NiAs-type MgTe (P63/mmc), neutral Te interstitial, 48-atom cell; mBJ; theoretical widest gap near the Fermi level: 1.765 eV; theoretical gap between filled and empty levels: 1.765 eV [experiment: undoped MgTe (phase not stated): band gap = 3.49 eV]
TaNbN (P3m1), (11-20) surface, 4.6 Å film; r²SCAN+SOC; theoretical band gap: 0.00 eV
corundum-type gallium(III) oxide, neutral Ga vacancy, supercell of 40 atoms; DFT-r2SCAN; net spin moment of the cell: 3 μB; largest spin moment on one atom: 0.574 μB
Pt3Ni3ZrHf5Ge6 (Pmm2); PET-OMat-S (machine-learned potential); shear modulus (Hill average): 67.75 GPa; Young's modulus (Hill average): 175.0 GPa; highest zone-centre vibration of the computed cell: 248.4 cm⁻¹; energy of mixing from Zr2NiPtGe2 and Hf2NiPtGe2 in the P-4m2 structure: -0.504 meV/atom
MnP, (100) film, about 8 Å thick, with Te for the outermost P; DFT-PBEsol; work function: 4.50 eV
MgAl (R-3m), (11-20) surface, 9.2 Å film; DFT-PBE; surface energy: 0.70 J/m²
HgGeBr3Cl3, nanosheet; DFT (LDA) (remark: doubtful); ionization potential: 7.14 eV
rhodium germanide, (100) thin film, roughly 9 angstroms thick; WC; density of states within about 0.2 eV of the Fermi level: 0.671 states/eV per atom